First-principles data

| Crystal | Space group | System | Functional | Remark | Result |
|---|---|---|---|---|---|
| TaC | Fm-3m, no. 225 | interstitial Sn (Sn_i) diffusion | r²SCAN | not checked against measurements | migration barrier (in all three dimensions) 3.79 eV; solution energy at the highest saddle (against bulk Sn) 16.99 eV; energy of the true interstitial above the lowest form, where it takes a host atom's site 2.30 eV; migration barrier as a true interstitial, never resting on a host atom's site 1.49 eV |
| one extra Ni atom in amorphous SiC:H containing 42% H | - | charge state q = +2, electron chemical potential at midgap, average over the cells' most stable sites | HSE06 on r²SCAN geometries | not checked against measurements; the glass is a bond-switching model | solution energy (against a free Ni atom) 0.32 eV |
| amorphous solid Ni30Al45C25 | - | structure obtained by quenching the liquid | GGA-PBEsol | some light atoms bonded to each other; not fully relaxed; a learned potential made the glass | shortest distance from C to the nearest C 1.30 Å; shortest distance from C to the nearest Ni 1.77 Å; shortest distance from C to the nearest Al 1.89 Å; shortest distance from Ni to the nearest Ni 2.39 Å; shortest distance from Ni to the nearest Al 2.29 Å; shortest distance from Al to the nearest Al 2.50 Å |
| Ga2O3 with an amorphous structure | - | Ga atom (bonded to 5 O at 1.90 to 1.96 Å), melt-quench model no. 8, without defects | r²SCAN | such values missed their lab check; a learned potential made the glass | quadrupole coupling C_Q of ⁷¹Ga 27.9 MHz; field-gradient asymmetry η 0.06 |
| substitutional Ru on the W site with an adjacent H adatom in freestanding single-layer 2H-WSe2 | - | - | HSE | the same atoms are lower as another defect; a hybrid suits the metal reservoir poorly; not checked against measurements | formation energy when neutral (from hcp Ru, H2 gas and bcc W) 2.48 eV |
| the aqueous cleavage of the Si-O bond of Si(CH3)(OH)2-OSiH3 (a cluster model of a low-k organosilicate) by H3PO4 | - | 1 further explicit water, etchant at 1 mol/L, associative path | ωB97M-V/SMD//B3LYP-D4 | this method missed its lab check | electronic energy of the reactant complex relative to the separated reactants -50.3 kJ/mol; electronic energy of the first transition state relative to the separated reactants (Si-O forms and H transfer) 33.4 kJ/mol; electronic energy of the intermediate relative to the separated reactants (adduct) -0.3 kJ/mol; electronic energy of the second transition state relative to the separated reactants (Si-O breaks) 1.7 kJ/mol; electronic energy of the product complex relative to the separated reactants -42.5 kJ/mol |
| α-cristobalite SiO2(101) with a single-silanol density of 4.9 nm⁻² | - | band of the antisymmetric deformation of CH3 bonded to Si (6 modes per cell) at the reacting site after the step O-H* + SiMe3(NMe2) → O-SiMe3* + HNMe2, in-plane cell area of 1.6 nm² | HSE06-D3(BJ) | such values missed their lab check in r2SCAN+rVV10; the product may have lower forms | harmonic wavenumber (intensity-weighted mean) 1459 cm-1 |
| the reaction SiH3Cl* → SiH3* + Cl* on Co/Si-terminated CoSi(100) precovered with 3.4 CO per nm² | - | 1.17 nm² cell | optB88-vdW//rev-vdW-DF2 | the same calculation in rev-vdW-DF2 missed its lab check on clean surfaces' barriers; the barrier may be too high, as the path starts above the reactants' lowest state | reverse activation barrier from the separately adsorbed products 0.58 eV; energy of the transition state relative to the gas-phase reactant -1.08 eV |
| the product complex of the gas-phase ligand exchange MoCp2Cl2 + Al(CH3)3 → Mo(CH3)Cp2Cl + Al(CH3)2Cl | - | singlet | ωB97X-D3(BJ) | spin-contaminated | entropy at 298 K and 1 bar relative to the separated reactants -207.4 J/(mol K); Cl-Al distance (additional bond between the two reactants) 2.34 Å; Cl-Al Mayer bond order (additional bond between the two reactants) 0.57; total Hirshfeld charge on the first reactant's atoms 0.26 e |
| gas-phase abstraction Ru(Me-amd)2(CO)2 + CH3 → Ru(CH3NC(CH3)NCH2)(Me-amd)(CO)2 + CH4 | - | Me-amd: N,N'-dimethylacetamidinate | PBE0-D3(BJ)//ωB97X-D3(BJ) | the same calculation in ωB97M-V missed its lab check on activation energies | activation enthalpy at 298 K (from separated reactants, doublet path) 11.5 kJ/mol |
| an O vacancy with added H near the interface of amorphous SiO2 on amorphous InGaZnO4 | - | 5.6 Å into the amorphous SiO2 from interface 2 | r²SCAN | one site in one model; a metastable level in HSE06; the passivant doesn't stay bonded at the defect; its depth differs with its charge; the same calculation in HSE06 missed its lab check | transition level above valence band of amorphous InGaZnO4 (+3/+2) 1.27 eV; transition level above valence band of amorphous InGaZnO4 (+2/+1) 0.52 eV |
| rutile (TiO2) | - | point defect Pt_Ti, charge -1, spin 1/2, about D2h symmetry, nucleus: Ti with 6 O at 1.88 to 1.99 Å, 3.58 Å from the atom with the most spin, mean of 4 alike | HSE | not checked against measurements | quadrupole coupling eQVzz/h of ⁴⁷Ti -26.1 MHz; field-gradient asymmetry η 0.47 |